Computed values

When Sr4Cr5O9 [Cmmm, orthorhombic] is calculated with r²SCAN, the mean atomic volume is 14 Å^3/atom.